DFT results

Calculations on tin-doped cubic SrTiO3 (space group Pm-3m), 6.25% Ti-site substitution, 1.0×10²¹ cm⁻³ (periodic array of neutral dopants, at the undoped r2SCAN lattice, no spin-orbit coupling) with TASK on r2SCAN geometries (remark: the same calculation in HSE06 missed its lab check; forms that distort the whole host were lower) yield a theoretical doping-induced band gap change between the host-like band edges of 0.075 eV.
With LAK on r2SCAN geometries, we obtain for AlAs:Sn (F-43m, [Sn] = 1.4×10²¹ cm⁻³, 6.25% of the Al sublattice) (periodic array of neutral dopants, at the undoped r2SCAN lattice, no spin-orbit coupling) (remark: the same calculation in HSE06 missed its lab check; its carriers are neither clearly free nor bound) a theoretical doping-induced band gap change between the host-like band edges of -0.028 eV.
Calculations on InGaZnO4 (R3m) containing 1.4×10²¹ cm⁻³ of Lu_Zn defects (11.1% of Zn sites) (crystal with Ga and Zn in separate layers, periodic array of neutral dopants, at the undoped r2SCAN lattice, no spin-orbit coupling) with LAK on r2SCAN geometries (remark: the same calculation in HSE06 missed its lab check) yield a theoretical doping-induced band gap change between the host-like band edges of 0.180 eV.
With r²SCAN, we obtain for the F-43m GaSb host with bismuth incorporated at 3.12% of the antimony lattice positions (5.5×10²⁰ cm⁻³) (periodic array of neutral dopants, at the undoped r2SCAN+rVV10 lattice, no spin-orbit coupling) (remark: the same calculation in HSE06 missed its lab check) a theoretical doping-induced band gap change between the host-like band edges of -0.044 eV.